DFT results

At the r2SCAN level, the (110) surface of Pt5Au (P4/mmm) (5.9 Å film) shows a vacuum work function of 5.66 eV.

According to r2SCAN, the (110) face of AgCu₆ (No. 71) (10.5 Å thin film) has a vacuum work function of 4.71 eV.

At the PBEsol level, the (001) face of AuZn (No. 198) (10.0 Å thin film) shows a vacuum work function of 4.71 eV.

At the HSEsol level, the (100) face of IrSi₃Th (No. 107) (6.4 Å thin film) shows a vacuum work function of 4.24 eV.

According to HSE12s, the (110) face of AgHfPd₂ (No. 123) (12.0 Å thin film) has a vacuum work function of 4.36 eV.

According to r2SCAN+D3(BJ), the (112̄0) face of GeRhTi (No. 194) (8.6 Å thin film) has a vacuum work function of 4.46 eV.

At the PBEsol level, the (001) face of Co₄InO₈ (No. 216) (4.1 Å thin film) shows a vacuum work function of 5.42 eV.

At the r2SCAN level, the (100) face of Cu₅Rh₂ (No. 15) (11.4 Å thin film) shows a vacuum work function of 4.51 eV.

At the PBEsol level, the (110) face of Ag₆Sn₂Zn (No. 71) (11.4 Å thin film) shows a vacuum work function of 4.44 eV.

According to PBEsol, the (101̄0) face of Ga₃Nb₂Pt (No. 194) (13.4 Å thin film) has a vacuum work function of 4.15 eV.

At the LDA level, the (111) face of Fe₃Ge (No. 221) (8.3 Å thin film) shows a vacuum work function of 4.97 eV.

According to r2SCAN+rVV10, the (110) surface of Sc4FeGa3 (P4/mmm) (4.5 Å film) has a vacuum work function of 3.50 eV.

At the PBEsol level, the (100) face of AgCaSr (No. 107) (7.6 Å thin film) (remark: doubtful: the cells may differ in a second way, such as a distortion that only some of them made, so their differences needn't come from the stated change) shows a vacuum work function of 2.87 eV.

At the r2SCAN level, the (110) surface of CaLaAuZn (F-43m) (10.3 Å film) shows a vacuum work function of 2.96 eV.

At the LDA level, the (110) face of GaNiPtRh (No. 216) (8.4 Å thin film) shows a vacuum work function of 5.28 eV.

At the PBEsol level, the (001) surface of TiTaB3 (Cmcm) (6.1 Å film) shows a vacuum work function of 4.27 eV.

At the r2SCAN+SOC level, a neutral vacant sulfur site (Vac_{S}) (next to 2 Sn and 1 Ti) in a sheet of S₈Sn₂TaTi (36-atom host supercell) shows a vacuum work function of 5.77 eV.

At the r2SCAN level, the (112̄0) face of AsC₂GaMn₄ (No. 187) (4.4 Å thin film) shows a vacuum work function of 4.56 eV.

At the HSE12s level, the (100) face of Au₅Hf (No. 12) (4.4 Å thin film) shows a vacuum work function of 4.69 eV.

According to LDA, the (100) face of C₂HfTa (No. 129) (4.8 Å thin film) has a vacuum work function of 4.15 eV.

At the HSE06 level, the (110) face of Ge₄La₂PdRh (No. 38) (7.7 Å thin film) shows a vacuum work function of 3.66 eV.

According to r2SCAN, the (100) face of GeScSe (No. 129) (5.5 Å thin film) has a vacuum work function of 4.16 eV.

At the rVV10 level, a free-standing 2D crystal of Te₈Ti₃V (No. 166) (1-layer-thick film) shows a vacuum work function of 4.97 eV.

At the TM level, the (110) face of IrMnMoSi (No. 216) (4.2 Å thin film) (remark: doubtful) shows a vacuum work function of 4.62 eV.